the reaction Si2H6* → 2 SiH3* on Mo(111)
functional: rev-vdW-DF2
remark: it probably has a faster way to split
Si-Si distance in the transition state (breaking bond): 2.40 Å
magnitude of the transition state's imaginary frequency (rigid slab): 76 cm-1
net Bader charge on the adsorbate in the transition state: -0.84 e
zero-point correction to the forward barrier: -0.02 eV

the reaction SiH3SiH2* → SiH3* + SiH2* on Ni-terminated δ-Ni2Si(100) (axes b < a < c)
functional: rev-vdW-DF2
remark: the barrier may be too low, as DFT didn't follow the whole path
Si-Si distance in the transition state (breaking bond): 3.44 Å
magnitude of the transition state's imaginary frequency (rigid slab): 36 cm-1
net Bader charge on the adsorbate in the transition state: 0.35 e
zero-point correction to the forward barrier: -0.05 eV

fragmentation of adsorbed SiH₃SiHSiH₃ into SiH₃SiH and SiH₃ adspecies on Si-terminated TiSi₂(111), Strukturbericht C54
functional: rev-vdW-DF2
remark: the saddle has no imaginary mode on a rigid slab
Si-Si distance in the transition state (breaking bond): 2.67 Å
net Bader charge on the adsorbate in the transition state: -0.74 e
zero-point correction to the forward barrier: -0.08 eV

surface reaction Si₂_ads → 2 Si_ads at the Al/Ni-terminated (110) surface of NiAl
functional: rev-vdW-DF2
remark: the saddle has no imaginary mode on a rigid slab
Si-Si distance in the transition state (breaking bond): 3.17 Å
net Bader charge on the adsorbate in the transition state: -0.19 e
zero-point correction to the forward barrier: -0.01 eV

reaction SiCl2SiCl3* → SiCl3* + SiCl2* on Si-terminated tetragonal MoSi2(112) precovered with 7.3 N per nm², supercell area of 1.24 nm²
functional: rev-vdW-DF2
remark: the layer has a lower arrangement that the search missed; the surface itself rearranges; may include a further rebuilding of the surface; a lower path, on which other bonds change too, may exist
Si-Si distance in the transition state (breaking bond): 2.96 Å
magnitude of the transition state's imaginary frequency (rigid slab): 57 cm-1
net Bader charge on the adsorbate in the transition state: -0.23 e
zero-point correction to the forward barrier: -0.03 eV

Si₂* ⟶ 2 Si* on RuAl(100) with Al termination
functional: rev-vdW-DF2
Si-Si distance in the transition state (breaking bond): 4.39 Å
magnitude of the transition state's imaginary frequency (rigid slab): 61 cm-1
net Bader charge on the adsorbate in the transition state: -2.50 e
zero-point correction to the forward barrier: 0.00 eV